Crystal  Symmetry  Case  Functional  Remark  ¹⁷O isotropic hyperfine coupling constant [MHz]  Anisotropic ¹⁷O hyperfine coupling constant b (A∥ = a + 2b) [MHz]  ¹⁷O quadrupole coupling constant [MHz]  ∫(ρ↑ − ρ↓) dV over the atom's Voronoi cell [electrons]
monoclinic HfO2  No. 14  C atom occupying an O lattice site paired with an interstitial F atom, charge 0, spin 1/2, on the O site with 3 Hf at a mean 2.08 Å, about C1 symmetry, nucleus: O with 1 C at 1.44 Å and 3 Hf at 2.11 to 2.21 Å, 1.44 Å from the atom with the most spin  DD-PBE0 on HSE06 geometries  a lower, rearranged state exists  -14.5  -18.0  -6.42  0.105
α-quartz SiO2  No. 154  N atom occupying an O lattice site paired with a P atom occupying a Si lattice site, charge +1, spin 1/2, about C1 symmetry, nucleus: O with 2 Si at 1.60 to 1.62 Å, 2.7 Å from the atom with the most spin  PBEsol on HSE06 geometries  -  -1.10  -4.60  -4.83  0.027